Computed values

Pd (111) deposited on Ga2O3 (010) (β-gallia type) was studied in r2SCAN+rVV10 (remark: this method failed a lab check: a work of adhesion's change between two substrates), where its work of separation equals 1.85 J/m², its work of adhesion (capped at twice the metal surface energy) equals 1.85 J/m² and its contact angle (CA) equals 91 deg. a-Tm0.6Al0.4O0.91N0.39/InGaAs2 was studied in DFT-r2SCAN (remark: a learned potential made the glass; this method failed its lab check), where its mass density of the insulator equals 7.079 g cm⁻³ and its ε_inf (insulator) equals 4.012. Within r2SCAN+rVV10, a NdHg (100) (Pm-3m)/Ta2Si (211) (I4/mcm) junction is found to have a work of separation of 3.02 J/m², a shortest distance across the interface of 2.92 angstrom and a V_CPD of -1.32 eV. TiSi in contact with Si (111), with interfacial Ag was studied in DFT-r2SCAN, where its areal energy density of the interface equals 1.46 J/m².